| formula | system | functional | remark | result |
|---|---|---|---|---|
| vapor-phase conversion of IrH2F4 and BH3 into IrH3F3 and BH2F by exchange of ligands | - | PBE0-D3(BJ)//ωB97X-D3(BJ) | not checked against measurements; a species has a lower, rearranged form; strong spin-orbit coupling is left out; a species is a high-lying quartet, not what would really form | ΔH_r(T = 298 K) -88.5 kJ/mol |
| gas-phase ligand exchange Ni(acac)2 + AlI3 → Ni(acac)I + Al(acac)I2 | acac: acetylacetonate | r²SCAN-D4//ωB97X-D3(BJ) | not checked against measurements; a ground state's spin is unsure | ΔH_r(T = 298 K) -130.6 kJ/mol |
| gas-phase formation of MoO(CH3O)4 and HCl from MoO(CH3O)3Cl and CH3OH by protonolysis | - | ωB97M-V//ωB97X-D3(BJ) | this method missed its lab check on transition metals' reaction enthalpies | ΔH_r(T = 298 K) 23.9 kJ/mol; ΔG of reaction at 100 °C and 1 bar 35.0 kJ/mol; ΔG of reaction at 200 °C and 1 bar 38.0 kJ/mol; ΔG of reaction at 300 °C and 1 bar 40.9 kJ/mol; ΔG of reaction at 400 °C and 1 bar 43.8 kJ/mol |
| gas-phase abstraction Mo(PhEt)2 + CH3 → Mo(cyclo[C(CHCH3)CHCHCHCHCH])(PhEt) + CH4 | PhEt: ethylbenzene | ωB97M-V//ωB97X-D3(BJ) | this method missed its lab check on transition metals' reaction enthalpies | ΔH_r(T = 298 K) -69.9 kJ/mol; ΔG of reaction at 100 °C and 1 bar -73.2 kJ/mol; ΔG of reaction at 200 °C and 1 bar -74.1 kJ/mol; ΔG of reaction at 300 °C and 1 bar -74.9 kJ/mol; ΔG of reaction at 400 °C and 1 bar -75.6 kJ/mol |
| vapor-phase conversion of SiF4 and TiCl4 into SiClF3 and TiCl3F by exchange of ligands | - | r²SCAN-D4//ωB97X-D3(BJ) | not checked against measurements | ΔH_r(T = 298 K) 29.6 kJ/mol |
| gas-phase oxidative addition Mo(EtCp)2 + HI → MoH(EtCp)2I | - | PW6B95-D3(BJ)//ωB97X-D3(BJ) | the same calculation in ωB97M-V missed its lab check on transition metals' reaction enthalpies | ΔH_r(T = 298 K) -203.2 kJ/mol |
| vapor-phase conversion of Pt(CH3)2(CO)2 and SiCl(CH3)3 into Pt(CH3)Cl(CO)2 and Si(CH3)4 by exchange of ligands | - | PBE0-D3(BJ)//ωB97X-D3(BJ) | not checked against measurements | ΔH_r(T = 298 K) 12.3 kJ/mol |
| gas-phase silyl group transfer between ReCl5 and SiHCl3 producing Re(SiCl3)Cl4 and HCl | - | ωB97M-V//ωB97X-D3(BJ) | not checked against measurements; strong spin-orbit coupling is left out; an atom bridges the metal and another atom in the product | ΔH_r(T = 298 K) 42.1 kJ/mol; ΔG of reaction at 100 °C and 1 bar 48.1 kJ/mol; ΔG of reaction at 200 °C and 1 bar 50.4 kJ/mol; ΔG of reaction at 300 °C and 1 bar 52.7 kJ/mol; ΔG of reaction at 400 °C and 1 bar 55.1 kJ/mol |